Simulation summary

reaction AlCl* → Al* + Cl* on Al-terminated θ-CuAl2(001)
functional: r²SCAN+rVV10//rev-vdW-DF2
remark: the same calculation in rev-vdW-DF2 missed its lab check
reaction barrier measured from the adsorbed reactant: 0.22 eV
E_a,app (from the gas-phase reactant): -1.77 eV

non-crystalline InGaZnO4 with 6.9 surface OH groups per square nanometer, inhibitor layer of butanethiol (bound by BuSH + OH* → C4H9S* + H2O), simulation cell cross-section 1.16 nm²
functional: rev-vdW-DF2//r²SCAN+rVV10
remark: r2SCAN+rVV10 missed its lab check on layers' densities and losses; one patch of a glass that a learned potential made; the slab has a lower form
saturation density of molecules, until sites are exhausted or further molecules bind over 1.0 eV more weakly than the first: 5.2 molecules per nm²

wurtzite-type AlN with lutetium substituted on 8.33% of the cation sites, (0001) film, +2% epitaxial strain, one Al44Lu4N48 SQS supercell
functional: PBEsol
remark: not checked against measurements
lattice parameter a: 3.228 Å
unit-cell parameter c: 4.935 Å

IrCl3 on Ir(111)
functional: detailed balance with unit sticking on rev-vdW-DF2
remark: this method missed its lab check on binding energies
log10 k_des(200 °C) in s⁻¹: -30.1
log10 k_des(300 °C) in s⁻¹: -21.7
log10 k_des(400 °C) in s⁻¹: -15.7

isolated system of one neutral arsenic atom and one neutral platinum atom, b = 0 trajectory on the lowest electronic state found, as a function of relative translational energy
functional: scalar-relativistic MP2
remark: not checked against measurements
internuclear separation at closest approach for E = 300 eV: 0.919 Å
internuclear separation at closest approach for E = 1000 eV: 0.680 Å
internuclear separation at closest approach for E = 3000 eV: 0.503 Å

MFM capacitor at V = 0 (film: Pca21 Hf0.5Zr0.5O2 (001), both electrodes: Mo (110)), 8 cation planes thick, ordered alloy, bcc Mo strained to fit the film, abrupt single-domain model, polarization counted from cubic fluorite, with 1 O added for each outermost cation at its top interface, polarized toward the top interface
functional: PBEsol on r²SCAN+rVV10 geometries
remark: not checked against measurements; includes any change in the interface's reconstruction
energy of the oxidized interface relative to the stoichiometric one (uncorrected, referenced to O2 at 0 K): -4.02 eV per O added

(111)-oriented silicon in which every top surface atom carries one H atom, etch step (*Si)GeH2F + HCl(g) → *SiH + GeH2ClF(g) (HCl breaking the last Ge-Si back bond), supercell cross-section 1.15 nm²
functional: rev-vdW-DF2//r²SCAN+rVV10
remark: not checked against measurements
energy of adsorption before reaction (negative = favourable): -0.31 eV
E(separated products) − E(separated reactants): -0.22 eV
final-state energy relative to the separated reactants (products still adsorbed): -0.40 eV
energy required to desorb the volatile reaction product: 0.19 eV

intermetallic Al6Re [Cmcm], (101) single crystal, transport along [010], fully diffuse surface scattering (p = 0)
functional: r²SCAN + a Boltzmann size-effect model
remark: not checked against measurements; its bulk resistivity comes from a calculation that missed its lab check
resistivity of a 5 nm wide square wire at 295 K: 90.1 uOhm cm
resistivity of a 10 nm wide square wire at 295 K: 64.1 uOhm cm
resistivity of a 20 nm wide square wire at 295 K: 51.2 uOhm cm

non-crystalline SiO2 with 4.1 surface OH per nm², reaction O-H* + (O)2ZrCl2* → (O)3ZrCl* + HCl (later ligand exchange; following O-H* + ZrCl4 → O-ZrCl3* + HCl and then O-H* + O-ZrCl3* → (O)2ZrCl2* + HCl; the grafted Zr is bonded to two O and one OH of the surface), periodic surface cell, 1.45 nm²
functional: ωB97M-V//r²SCAN+rVV10 with a CCSD(T) cluster correction
remark: r2SCAN+rVV10 missed its lab check on barriers; one patch of a glass that a learned potential made
activation energy: 0.91 eV
reverse barrier from the adsorbed products: 0.19 eV
energetic span δE, max(E_j − E_i) with state j after state i, desorption included: 1.22 eV

MoO2Cl2* dissociation to MoO2Cl* + Cl* over Cl-precovered (4.8 nm⁻²), Si-terminated tetragonal MoSi2(112), cell cross-section 1.24 nm^2
functional: rev-vdW-DF2
remark: the surface itself rearranges; the layer rearranges into a higher form than its reference, and a lower one may exist
length of the breaking Mo-Cl bond in the transition state: 3.26 Å
imaginary frequency of the transition state (magnitude, rigid slab): 54 cm⁻¹
transition-state net Bader charge of the adsorbate: -2.73 e
ZPE difference between transition state and initial state: -0.01 eV

removal of one bromine atom from an isolated SiOFBr molecule to leave SiOF
functional: PBE0-D3(BJ)//ωB97X-D3(BJ)
remark: not checked against measurements
BDE(0 K): 3.63 eV

gas-phase reaction YF3 → YF2 + F
functional: a collision-limit estimate on r²SCAN-D4//PBE0-D3(BJ)
remark: not checked against measurements
upper bound on log10(k∞/s⁻¹) at 200 °C: -53.9
upper bound on log10(k∞/s⁻¹) at 300 °C: -41.5
upper bound on log10(k∞/s⁻¹) at 400 °C: -32.8

a vacancy of Sn beside a vacancy of S in free-standing monolayer 1T-SnS2
functional: dielectric-dependent range-separated hybrid r²SCAN
remark: such values missed their lab check
(2+/0) CTL above the VBM: 1.57 eV
(2+/0) CTL below the CBM: 2.01 eV
(+2/0) charge transition level relative to the vacuum level: -6.45 eV

a-Si3N4 with 4.3 NH2/nm² and 4.3 NH/nm², reaction [C4H10O3Si]H* + HfCp(NMe2)3 → [C4H10O3Si]Hf(C5H5)(NMe2)2* + HNMe2 (HfCp(NMe2)3 = (cyclopentadienyl)tris(dimethylamido)hafnium) at a full inhibitor layer of butyltrihydroxysilane (bound by Si(nBu)(OH)3 + NH2* → SiC4H11O3* + NH3; 3.4 per nm²), simulation cell cross-section 1.16 nm²
functional: ωB97M-V//r²SCAN+rVV10
remark: not checked against measurements; an unconfirmed saddle; its edge-sharing tetrahedra may be unusually reactive; one patch of a glass that a learned potential made; the slab has a lower form
transition-state energy relative to the separated reactants: -0.40 eV
E_a from the adsorbed state: 0.50 eV

pristine W(110), ordered monolayer of the sulfonic acid C10H5F17O3S (R-SO3H → RSO3* + ½ H2, R = 1H,1H,2H,2H-perfluorodecyl), molecular coverage 2.83 nm⁻², 1 per periodic cell
functional: rev-vdW-DF2
number of gauche defects in the tails: 0 per cell
mean number of surface anchoring bonds: 3 per molecule
mean bond length between adsorbate O and surface W: 2.26 Å

an isolated pair of neutral Se and Zr atoms, lowest electronic state found, head-on collision, by centre-of-mass energy
functional: scalar-relativistic PBE0
remark: not checked against measurements
internuclear separation at closest approach for E = 1 eV: 1.789 Å
internuclear separation at closest approach for E = 3 eV: 1.734 Å
internuclear separation at closest approach for E = 10 eV: 1.604 Å
internuclear separation at closest approach for E = 30 eV: 1.405 Å
internuclear separation at closest approach for E = 100 eV: 1.125 Å
internuclear separation at closest approach for E = 300 eV: 0.864 Å